Calculations on C13H19NO3 (P21) with r²SCAN+rVV10 yield an elastic constant (C46) of -1.5 GPa.